UPd2Al2 (P4/nmm, #129) by r2SCAN -> highest magnetic moment on any atom 2.64 μB, Js 0.00 T, absolute DOS spin polarization at EF 0.0 %, FM stabilisation energy against the most favourable competing order -82 meV per magnetic atom
Fe2AuF3 (C2, #5) by r2SCAN+U -> highest magnetic moment on any atom 3.32 μB, Js 0.00 T, FM stabilisation energy against the most favourable competing order -11.7 meV per magnetic atom
LiMnVF6 (P4_2nm, #102) by r2SCAN+rVV10 -> highest magnetic moment on any atom 4.18 μB, Js 0.00 T, FM stabilisation energy against the most favourable competing order -27 meV per magnetic atom
Na3CoGeO5 (P2_1, #4) by r2SCAN+U -> highest magnetic moment on any atom 2.77 μB, Js 0.00 T, FM stabilisation energy against the most favourable competing order -133 meV per magnetic atom
Mn2Ni4InSn (P4/mmm, #123) by r2SCAN -> highest magnetic moment on any atom 3.86 μB, Js 0.97 T, absolute DOS spin polarization at EF 36 %, FM stabilisation energy against the most favourable competing order 67 meV per magnetic atom
CoFe2S4 (Pban, #50) by r2SCAN -> highest magnetic moment on any atom 3.26 μB, Js 0.00 T, FM stabilisation energy against the most favourable competing order -128 meV per magnetic atom
RhRuO4 (Cmmm, #65) by r2SCAN -> highest magnetic moment on any atom 0.39 μB, Js 0.00 T, absolute DOS spin polarization at EF 0.0 %, FM stabilisation energy against the most favourable competing order -20 meV per magnetic atom
YAl (Cmcm, #63) by PBE -> highest magnetic moment on any atom 0.07 μB, Js 0.05 T, absolute DOS spin polarization at EF 17 %, FM stabilisation energy against the most favourable competing order 1 meV per magnetic atom